| Formula | Symmetry | Functional | Result |
|---|---|---|---|
| Ni3Cu | C2/m | DFT (r2SCAN) | elastic stiffness C44 116 GPa; elastic stiffness C55 93.0 GPa; elastic stiffness C66 68.0 GPa; elastic stiffness C15 16.7 GPa; elastic stiffness C25 29.5 GPa; elastic stiffness C35 -47.0 GPa |
| TbIr2Si2 | P4/nmm | DFT (r2SCAN) | elastic stiffness C11 281 GPa; elastic stiffness C12 157 GPa; elastic stiffness C13 146 GPa; elastic stiffness C33 299 GPa; elastic stiffness C44 74.3 GPa; elastic stiffness C66 73.9 GPa |
| RhSi3As2 | P1 | DFT (r2SCAN) | elastic stiffness C11 208 GPa; elastic stiffness C12 73.8 GPa; elastic stiffness C13 83.2 GPa; elastic stiffness C22 245 GPa; elastic stiffness C23 46.9 GPa; elastic stiffness C33 173 GPa |
| Mg2VO3(PO4) | Cm | DFT (r2SCAN) | elastic stiffness C11 152 GPa; elastic stiffness C12 73.7 GPa; elastic stiffness C13 89.8 GPa; elastic stiffness C22 177 GPa; elastic stiffness C23 101 GPa; elastic stiffness C33 205 GPa |
| CrSi2 | Fddd | DFT (r2SCAN) | elastic stiffness C44 154 GPa; elastic stiffness C55 182 GPa; elastic stiffness C66 185 GPa |
| AgAu2F12 | P-1 | r2SCAN+rVV10 | elastic stiffness C44 10.0 GPa; elastic stiffness C55 13.2 GPa; elastic stiffness C66 8.0 GPa; elastic stiffness C14 -2.4 GPa; elastic stiffness C15 0.3 GPa; elastic stiffness C16 0.7 GPa |
| AgGaP2S6 | C2 | r2SCAN+rVV10 | elastic stiffness C11 115 GPa; elastic stiffness C12 43.9 GPa; elastic stiffness C13 5.7 GPa; elastic stiffness C22 117 GPa; elastic stiffness C23 6.6 GPa; elastic stiffness C33 35.9 GPa |
| Sm3Ru2Ge4 | C2/m | DFT (r2SCAN) | elastic stiffness C46 11.8 GPa |